{"compound": "tetragonal AgAlGeO₄", "space_group": "I4̄, No. 82", "system": "+1.2% biaxial strain in the (001) plane", "method": "SCAN", "theoretical VBM–CBM gap [eV]": 1.2}
{"compound": "tetragonal Sr₂Ca₂Sb₂S", "space_group": "I4/mmm, No. 139", "system": "+4.5% shear strain between [001] and [110]", "method": "GLLB-SC", "theoretical VBM–CBM gap [eV]": 2.1}
{"compound": "orthorhombic Ag₂CaGeS₂Se₂", "space_group": "Fmm2, No. 42", "method": "r²SCAN", "theoretical VBM–CBM gap [eV]": 1.4}
{"compound": "tetragonal Y₂SeO₆", "space_group": "I4̄2m, No. 121", "system": "-3% biaxial strain in the (110) plane", "method": "TPSSh", "theoretical VBM–CBM gap [eV]": 4.8}
{"compound": "Mg3PdAu5Zn3", "space_group": "Imm2", "system": "+1.5% uniaxial strain along [100], other dimensions held", "method": "HSEsol", "theoretical VBM–CBM gap [eV]": 0.0}
{"compound": "Cu2HgGeSe2Te2", "space_group": "Amm2", "system": "+3.6% uniaxial strain along [100]", "method": "GAM", "theoretical VBM–CBM gap [eV]": 0.0}
{"compound": "rhombohedral As₂S₂Se", "space_group": "R3̄m, No. 166", "system": "-0.75% biaxial strain in the (0001) plane", "observed": "unstrained As2S2Se (amorphous): optical gap 1.79 eV (298 K, photon energy where absorption coefficient is about 8 cm-1, optical transmission)", "method": "HSE06+D3", "theoretical VBM–CBM gap [eV]": 1.3}
{"compound": "hexagonal YTeF", "space_group": "P6₃/mmc, No. 194", "method": "GGA-PBEsol", "theoretical VBM–CBM gap [eV]": 0.3}
{"compound": "chalcopyrite AgGaSe2", "space_group": "I-42d", "system": "at 1 GPa", "observed": "AgGaSe2 (I-42d) at ambient pressure: band gap 1.8 eV", "method": "HSE06", "theoretical VBM–CBM gap [eV]": 1.5}
{"compound": "antiperovskite Ca₃SnO", "space_group": "Pm3̄m, No. 221", "method": "LDA (VWN)", "theoretical VBM–CBM gap [eV]": 0.0}
{"compound": "hexagonal GdTiO₃", "space_group": "P6₃/mmc, No. 194", "method": "HSE06", "remark": "doubtful: the run may have ended in a false, metastable or unconverged electronic or spin state", "theoretical VBM–CBM gap [eV]": 0.0}
{"compound": "orthorhombic NbIr₂", "space_group": "Cmcm, No. 63", "system": "on the lattice of CrIr2", "method": "LDA", "theoretical VBM–CBM gap [eV]": 0.0}
{"compound": "tetragonal Sn₂ZrPbO₆", "space_group": "P4mm, No. 99", "system": "at 2.5 GPa", "method": "WC", "theoretical VBM–CBM gap [eV]": 1.8}
{"compound": "tetragonal Nb₃Si₂", "space_group": "P4/mbm, No. 127", "system": "+1.6% biaxial strain in the (100) plane, other dimensions held", "method": "GGA-PBEsol", "theoretical VBM–CBM gap [eV]": 0.0}
{"compound": "double perovskite NaLa₂TaO₆", "method": "HSE06", "theoretical VBM–CBM gap [eV]": 5.7}
{"compound": "rhombohedral LaTlS₂", "space_group": "R3̄m, No. 166", "method": "optB88-vdW", "theoretical VBM–CBM gap [eV]": 1.9}